Calculated properties

Within GGA-PBEsol, a neutral platinum vacancy defect (site 1 of 2) in La1 Pt4 Si4 Y1 (Cmmm) (30-atom supercell) is found to have a mean outward shift of the defect site's first shell of neighbours of -0.187 Å and a largest shift of a host atom of 0.228 Å.
Within GGA-PBEsol, a neutral oxygen vacancy defect in periclase (magnesia) (54-atom supercell) is found to have a mean outward shift of the defect site's first shell of neighbours of 0.012 Å and a largest shift of a host atom of 0.012 Å.
A neutral yttrium-on-lutetium antisite in Lu2 N3 Y1 (Immm) (30-atom supercell) was studied in GGA-PBE, where its mean outward shift of the defect site's first shell of neighbours equals 0.026 Å and its largest shift of a host atom equals 0.027 Å.
Within GGA-PBEsol, a neutral niobium-on-molybdenum antisite in Mo2 Nb1 (P3̄m1) (27-atom supercell) is found to have a mean outward shift of the defect site's first shell of neighbours of 0.021 Å and a largest shift of a host atom of 0.025 Å.
A neutral tin-on-arsenic antisite in rock salt tin arsenide (32-atom supercell) was studied in GGA-PBEsol, where its mean outward shift of the defect site's first shell of neighbours equals 0.079 Å and its largest shift of a host atom equals 0.079 Å.
A neutral thorium-on-aluminum antisite (12-fold site) in Al8 Cr4 Th1 (I4/mmm) (26-atom supercell) was studied in GGA-PBEsol, where its mean outward shift of the defect site's first shell of neighbours equals 0.082 Å and its largest shift of a host atom equals 0.244 Å.
Within DFT-LDA, a neutral hafnium vacancy defect in Hf2 O8 Ti1 W1 (Cmmm) (24-atom supercell) is found to have a mean outward shift of the defect site's first shell of neighbours of 0.152 Å and a largest shift of a host atom of 0.249 Å.
A neutral tin-on-silicon antisite (site 1 of 5) in C6 Si5 Sn1 (P3m1) (48-atom supercell) was studied in GGA-PBEsol, where its mean outward shift of the defect site's first shell of neighbours equals 0.174 Å and its largest shift of a host atom equals 0.228 Å.
A neutral silicon vacancy defect (site 2 of 2) in Au1 Co1 Si2 (Pmn2₁) (32-atom supercell) was studied in GGA-PBEsol, where its mean outward shift of the defect site's first shell of neighbours equals -0.057 Å and its largest shift of a host atom equals 0.419 Å.
Within GGA-PBEsol, a neutral oxygen vacancy defect (4-fold site) in Hf1 O8 Si1 Zr2 (I4̄) (24-atom supercell) is found to have a mean outward shift of the defect site's first shell of neighbours of -0.215 Å and a largest shift of a host atom of 0.216 Å.
A neutral gold-on-antimony antisite in gold diantimonide (AuSb₂) (Pa3̄) (24-atom supercell) was studied in GGA-PBE, where its mean outward shift of the defect site's first shell of neighbours equals -0.031 Å and its largest shift of a host atom equals 0.248 Å.
Within DFT-LDA, a neutral vanadium vacancy defect in B2 VMn (32-atom supercell) is found to have a mean outward shift of the defect site's first shell of neighbours of 0.008 Å and a largest shift of a host atom of 0.069 Å.
Within GGA-PBEsol, a neutral gallium vacancy defect in Ga1 In1 P1 Sb1 (R3m) (-0.75% biaxial strain in the (0001) plane of the ordered structure, 28-atom supercell) is found to have a mean outward shift of the defect site's first shell of neighbours of -0.411 Å and a largest shift of a host atom of 0.452 Å.
A neutral vacancy in copper (Cu) (Fm3̄m) (27-atom supercell) was studied in GGA-PBEsol, where its mean outward shift of the defect site's first shell of neighbours equals -0.026 Å and its largest shift of a host atom equals 0.026 Å.
Within GGA-PBEsol, a neutral lead vacancy defect (site 1 of 2) in Hf1 O6 Pb2 Zr1 (R3m) (30-atom supercell) is found to have a mean outward shift of the defect site's first shell of neighbours of 0.172 Å and a largest shift of a host atom of 0.173 Å.
Within GGA-PBEsol, a neutral boron vacancy defect in hexagonal niobium diboride (24-atom supercell) is found to have a mean outward shift of the defect site's first shell of neighbours of -0.008 Å and a largest shift of a host atom of 0.020 Å.
A neutral S vacancy in PbSnSSe (Pmm2) (32-atom cell) was studied in r2SCAN meta-GGA, where its mean outward shift of the defect site's first shell of neighbours equals -0.135 Å and its largest shift of a host atom equals 0.716 Å.
Within GGA-PBEsol, a neutral titanium vacancy defect (site 2 of 3) in Al8 Ta1 Ti3 (Imm2) (24-atom supercell) is found to have a mean outward shift of the defect site's first shell of neighbours of -0.026 Å and a largest shift of a host atom of 0.075 Å.
Within PBE+D3(BJ), a neutral hafnium vacancy defect (site 1 of 2) in Hf3 Se8 Zr1 (P3̄m1) (36-atom supercell) is found to have a mean outward shift of the defect site's first shell of neighbours of -0.130 Å and a largest shift of a host atom of 0.136 Å.
Within GGA-PBE, a neutral nitrogen vacancy defect (site 3 of 5) in Al1 In1 N5 Sc3 (Cm) (30-atom supercell) is found to have a mean outward shift of the defect site's first shell of neighbours of 0.070 Å and a largest shift of a host atom of 0.292 Å.
Within GGA-PBE, a neutral arsenic-on-phosphorus antisite (next to 3 Al and 1 Ga) in Al3 As2 Ga1 P2 (Pm) (32-atom supercell) is found to have a mean outward shift of the defect site's first shell of neighbours of 0.067 Å and a largest shift of a host atom of 0.069 Å.
Within DFT-LDA, a neutral P-on-As antisite in Ga2AlP2As (P3m1) (24-atom cell) is found to have a mean outward shift of the defect site's first shell of neighbours of -0.055 Å and a largest shift of a host atom of 0.063 Å.
A neutral cobalt vacancy defect (next to 2 Co, 2 Pt and 6 Si) in Co2 Pd1 Pt1 Si4 (Pm) (32-atom supercell) was studied in GGA-PBEsol, where its mean outward shift of the defect site's first shell of neighbours equals -0.030 Å and its largest shift of a host atom equals 0.183 Å.
A neutral tellurium vacancy defect (site 3 of 3) in Ge2 Se3 Sn4 Te3 (P3m1) (36-atom supercell) was studied in r2SCAN meta-GGA, where its mean outward shift of the defect site's first shell of neighbours equals -0.016 Å and its largest shift of a host atom equals 0.530 Å.